LAK on r2SCAN geometries predicts that an In atom (bonded to 6 O at 2.12 to 2.33 Å) in amorphous In-Ga oxide (In:Ga = 2:1) (defect-free, quenched sample 4) (remark: such values missed their lab check, which had only other elements; a learned potential made the glass) has a ¹¹⁵In quadrupolar coupling constant C_Q of -132 MHz.
r2SCAN gives an In atom (with a share of the trapped electrons; neighbours O at 2.15, 2.24, 2.24 and 2.34 Å; nearest metal In at 3.10 Å; 3.28 Å from the defect) at interstitial H (charge -1; as a hydroxyl; nearest metals In at 2.5 Å, In at 2.6 Å, In at 2.6 Å, In at 2.7 Å and In at 3.0 Å) in am-In₂O₃ (remark: such values missed their lab check, which had only other elements; a learned potential made the glass; it may ionize in a larger cell; metals trap two of the electrons, and in HSE06 such forms are almost never as stable as charge +1; includes a lasting rearrangement of the glass) a ¹¹⁵In quadrupolar coupling constant C_Q of -211 MHz and a quadrupole asymmetry parameter η of 0.38.
LAK on r2SCAN geometries gives an In atom (bonded to 5 O; 2.83 Å from the defect) at interstitial H (charge -1; as a hydroxyl; nearest metals In at 2.5 Å, In at 2.7 Å, In at 2.8 Å, In at 2.8 Å and In at 3.1 Å) in a-InZnO (In:Zn = 1:1) (remark: such values missed their lab check, which had only other elements; a learned potential made the glass; it may ionize in a larger cell; metals trap two of the electrons, and in HSE06 such forms are almost never as stable as charge +1) a ¹¹⁵In quadrupolar coupling constant C_Q of 143 MHz.
r2SCAN predicts that an In atom (neighbours O at 2.12, 2.16, 2.16 and 2.20 Å; H at 1.82 Å; nearest metal In at 3.24 Å; 1.82 Å from the defect) at an O vacancy holding two H (charge 0; as two H on metals; the missing O was bonded to 4 In; nearest metals In at 1.7 Å, In at 2.4 Å, In at 2.4 Å, In at 2.8 Å and Zn at 3.7 Å) in a-InZnO (In:Zn = 2:1) (remark: such values missed their lab check, which had only other elements; a learned potential made the glass; includes a lasting rearrangement of the glass) has a ¹¹⁵In quadrupolar coupling constant C_Q of 197 MHz and a quadrupole asymmetry parameter η of 0.68.
LAK on r2SCAN geometries predicts that an In atom (bonded to 5 O; 3.17 Å from the defect) at an O vacancy (charge +2; the missing O was bonded to 2 In and 1 Zn; nearest metals Zn at 1.9 Å, In at 2.2 Å, In at 2.3 Å, In at 3.2 Å and In at 3.5 Å) in amorphous In-Ga-Zn oxide (In:Ga:Zn = 10:1:1) (remark: such values missed their lab check, which had only other elements; a learned potential made the glass) has a ¹¹⁵In quadrupolar coupling constant C_Q of 178 MHz.
r2SCAN predicts that an In atom (bonded to 6 O; 3.45 Å from the defect) at interstitial H (charge -1; as a hydroxyl; nearest metals Zn at 2.6 Å, In at 2.6 Å, In at 2.7 Å, In at 2.8 Å and In at 2.8 Å) in a-InZnO (In:Zn = 5:1) (remark: such values missed their lab check, which had only other elements; a learned potential made the glass; it may ionize in a larger cell; metals trap two of the electrons, and in HSE06 such forms are almost never as stable as charge +1; includes a lasting rearrangement of the glass; the sign means little, as η is near 1) has a ¹¹⁵In quadrupolar coupling constant C_Q of 143 MHz and a quadrupole asymmetry parameter η of 0.92.
r2SCAN with semicore states gives an In atom (bonded to 5 O at 2.11 to 2.22 Å) in a-InGaO (In:Ga = 1:1) (quenched, defect-free, sample ID 6) (remark: such values missed their lab check, which had only other elements; a learned potential made the glass; the sign means little, as η is near 1) a ¹¹⁵In quadrupolar coupling constant C_Q of -225 MHz.
LAK on r2SCAN geometries predicts that an In atom (bonded to 5 O; 3.31 Å from the defect) at an O vacancy holding one H (charge +1; as H on metal; the missing O was bonded to 2 In, 1 Ga and 1 Zn; nearest metals Ga at 1.8 Å, Zn at 2.3 Å, In at 2.6 Å, In at 2.9 Å and In at 3.1 Å) in amorphous phase of In-Ga-Zn-O with 3:1:1 cation stoichiometry (remark: such values missed their lab check, which had only other elements; a learned potential made the glass; the sign means little, as η is near 1) has a ¹¹⁵In quadrupolar coupling constant C_Q of 121 MHz.
LAK on r2SCAN geometries predicts that an In atom (with a share of the trapped electrons; neighbours O at 2.17, 2.19, 2.26, 2.29 and 2.35 Å; nearest metal In at 2.95 Å; 2.68 Å from the defect) at interstitial H (charge -1; as a hydroxyl; nearest metals Ga at 2.4 Å, Ga at 2.5 Å, Zn at 2.5 Å, In at 2.7 Å and In at 2.7 Å) in amorphous phase of In-Ga-Zn-O with 3:2:1 cation stoichiometry (remark: such values missed their lab check, which had only other elements; a learned potential made the glass; it may ionize in a larger cell; metals trap two of the electrons, and in HSE06 such forms are almost never as stable as charge +1) has a ¹¹⁵In quadrupolar coupling constant C_Q of 133 MHz and a quadrupole asymmetry parameter η of 0.12.
r2SCAN gives an In atom (bonded to 6 O; 3.38 Å from the defect) at an O vacancy (charge +2; the missing O was bonded to 1 In, 1 Ga and 1 Zn; nearest metals Ga at 1.9 Å, Zn at 2.1 Å, In at 3.0 Å, In at 3.1 Å and In at 3.4 Å) in amorphous phase of In-Ga-Zn-O with 1:2:1 cation stoichiometry (remark: such values missed their lab check, which had only other elements; a learned potential made the glass; the structure isn't a minimum in HSE06; includes a lasting rearrangement of the glass) a ¹¹⁵In quadrupolar coupling constant C_Q of 258 MHz and a quadrupole asymmetry parameter η of 0.07.
LAK on r2SCAN geometries gives an In atom (with a share of the trapped electrons; neighbours O at 2.07, 2.13 and 2.21 Å; nearest metal In at 2.84 Å; 1.78 Å from the defect) at an O vacancy with one H 4.2 Å away (charge -1; as H on metal; the missing O was bonded to 2 In and 1 Zn; the metals nearest to the vacant site are In at 1.6 Å, In at 1.8 Å, Zn at 2.2 Å, Zn at 2.6 Å and In at 3.4 Å) in amorphous InGaZnO4 of low density (5.24 g/cm³) (remark: such values missed their lab check, which had only other elements; a learned potential made the glass; metals trap two of the electrons, and in HSE06 such forms are almost never as stable as charge +1) a ¹¹⁵In quadrupolar coupling constant C_Q of 205 MHz and a quadrupole asymmetry parameter η of 0.68.
r2SCAN predicts that an In atom (bonded to 5 O; to 6 O without the defect; 2.51 Å from the defect) at an O vacancy (charge +2; the missing O was bonded to 2 In and 1 Ga; nearest metals Ga at 2.0 Å, In at 2.5 Å, In at 3.0 Å, In at 3.2 Å and Ga at 3.4 Å) in amorphous In-Ga oxide (In:Ga = 3:1) (remark: such values missed their lab check, which had only other elements; a learned potential made the glass; includes a lasting rearrangement of the glass) has a ¹¹⁵In quadrupolar coupling constant C_Q of -280 MHz and a quadrupole asymmetry parameter η of 0.53.
HSE06 on r2SCAN geometries predicts that an In atom (bonded to 6 O; 3.47 Å from the defect) at an O vacancy (charge +2; the missing O was bonded to 3 In and 1 Zn; nearest metals In at 2.2 Å, Zn at 2.2 Å, In at 2.5 Å, In at 2.5 Å and Zn at 3.2 Å) in amorphous In-Zn oxide (In:Zn = 1:2) (remark: such values missed their lab check, which had only other elements; a learned potential made the glass; includes a lasting rearrangement of the glass) has a ¹¹⁵In quadrupolar coupling constant C_Q of -153 MHz.
r2SCAN with semicore states predicts that an In atom (bonded to 6 O at 2.11 to 2.30 Å) in amorphous phase of In-Ga-Zn-O with 5:1:6 cation stoichiometry (quenched, defect-free, sample ID 6) (remark: such values missed their lab check, which had only other elements; a learned potential made the glass) has a ¹¹⁵In quadrupolar coupling constant C_Q of -216 MHz.
r2SCAN predicts that an In atom (with a share of the trapped electrons; neighbours O at 2.13, 2.19, 2.20, 2.27 and 2.37 Å; nearest metal In at 2.87 Å; 1.84 Å from the defect) at an O vacancy with one H 2.6 Å away (charge -1; as H on metal; the missing O was bonded to 3 In; the metals nearest to the vacant site are In at 1.7 Å, In at 1.8 Å, In at 2.3 Å, In at 3.1 Å and Ga at 3.4 Å) in amorphous phase of In-Ga-Zn-O with 2:1:1 cation stoichiometry (remark: such values missed their lab check, which had only other elements; a learned potential made the glass; it may ionize in a larger cell; metals trap two of the electrons, and in HSE06 such forms are almost never as stable as charge +1) has a ¹¹⁵In quadrupolar coupling constant C_Q of -231 MHz and a quadrupole asymmetry parameter η of 0.73.
LAK on r2SCAN geometries predicts that an In atom (with a share of the trapped electrons; neighbours O at 2.20, 2.28, 2.29 and 2.31 Å; nearest metal Zn at 2.73 Å; 1.7 Å from the defect) at an O vacancy with one H 3.4 Å away (charge -1; as H on metal; the missing O was bonded to 3 In and 1 Zn; the metals nearest to the vacant site are In at 1.7 Å, Zn at 2.0 Å, Zn at 2.2 Å, Zn at 2.7 Å and Zn at 3.0 Å) in a-InZnO (In:Zn = 1:3) (remark: such values missed their lab check, which had only other elements; a learned potential made the glass; it may ionize in a larger cell; metals trap two of the electrons, and in HSE06 such forms are almost never as stable as charge +1) has a ¹¹⁵In quadrupolar coupling constant C_Q of -218 MHz and a quadrupole asymmetry parameter η of 0.47.
r2SCAN with semicore states predicts that an In atom (bonded to 5 O at 2.04 to 2.30 Å) in amorphous phase of In-Ga-Zn-O with 1:1:4 cation stoichiometry (quenched, defect-free, sample ID 5) (remark: such values missed their lab check, which had only other elements; a learned potential made the glass) has a ¹¹⁵In quadrupolar coupling constant C_Q of -86 MHz.
LAK on r2SCAN geometries predicts that an In atom (bonded to 6 O; 3.89 Å from the defect) at an O vacancy holding one H (charge +1; as H on metal; the missing O was bonded to 1 In, 1 Ga and 2 Zn; nearest metals Zn at 1.9 Å, Zn at 2.0 Å, Ga at 2.1 Å, In at 2.4 Å and In at 3.3 Å) in amorphous In-Ga-Zn oxide (In:Ga:Zn = 2:3:1) (remark: such values missed their lab check, which had only other elements; a learned potential made the glass) has a ¹¹⁵In quadrupolar coupling constant C_Q of 229 MHz.
r2SCAN with semicore states gives an In atom (bonded to 6 O at 2.08 to 2.65 Å) in a-InGaO (In:Ga = 1:5) (quenched, defect-free, sample ID 3) (remark: such values missed their lab check, which had only other elements; a learned potential made the glass) a ¹¹⁵In quadrupolar coupling constant C_Q of -266 MHz.
LAK on r2SCAN geometries gives an In atom (bonded to 6 O at 2.11 to 2.30 Å) in amorphous phase of In-Ga-Zn-O with 1:1:2 cation stoichiometry (quenched, defect-free, sample ID 7) (remark: such values missed their lab check, which had only other elements; a learned potential made the glass; the sign means little, as η is near 1) a ¹¹⁵In quadrupolar coupling constant C_Q of 98 MHz.
HSE06 on r2SCAN geometries gives an In atom (bonded to 5 O; 3.81 Å from the defect) at interstitial H (charge -1; as H on metal; nearest metals Zn at 1.6 Å, In at 1.9 Å, In at 3.1 Å, In at 3.3 Å and Zn at 3.5 Å) in amorphous phase of In-Ga-Zn-O with 2:1:3 cation stoichiometry (remark: such values missed their lab check, which had only other elements; a learned potential made the glass; usually not the lowest form at this charge) a ¹¹⁵In quadrupolar coupling constant C_Q of 219 MHz.
r2SCAN predicts that an In atom (bonded to 6 O; 3.78 Å from the defect) at an O vacancy holding one H (charge -1; as H on metal; the missing O was bonded to 3 In and 1 Ga; nearest metals Ga at 1.8 Å, In at 2.2 Å, In at 2.4 Å, In at 2.5 Å and Ga at 3.4 Å) in amorphous phase of In-Ga-Zn-O with 2:1:2 cation stoichiometry (remark: such values missed their lab check, which had only other elements; a learned potential made the glass; it may ionize in a larger cell; metals trap two of the electrons, and in HSE06 such forms are almost never as stable as charge +1) has a ¹¹⁵In quadrupolar coupling constant C_Q of -263 MHz and a quadrupole asymmetry parameter η of 0.74.
r2SCAN predicts that an In atom (bonded to 6 O; to 5 O without the defect; 2.75 Å from the defect) at interstitial H (charge -1; as a hydroxyl; nearest metals Ga at 2.4 Å, Ga at 2.7 Å, Ga at 2.7 Å, In at 2.7 Å and In at 2.8 Å) in amorphous phase of In-Ga-Zn-O with 1:3:2 cation stoichiometry (remark: such values missed their lab check, which had only other elements; a learned potential made the glass; metals trap two of the electrons, and in HSE06 such forms are almost never as stable as charge +1) has a ¹¹⁵In quadrupolar coupling constant C_Q of 232 MHz and a quadrupole asymmetry parameter η of 0.25.
HSE06 on r2SCAN geometries gives an In atom (bonded to 6 O; 3.26 Å from the defect) at interstitial H (charge -1; as a hydroxyl; nearest metals Ga at 2.4 Å, In at 2.7 Å, In at 2.7 Å, In at 2.9 Å and In at 3.1 Å) in amorphous phase of In-Ga-Zn-O with 4:1:1 cation stoichiometry (remark: such values missed their lab check, which had only other elements; a learned potential made the glass; metals trap two of the electrons, and in HSE06 such forms are almost never as stable as charge +1; includes a lasting rearrangement of the glass) a ¹¹⁵In quadrupolar coupling constant C_Q of 126 MHz.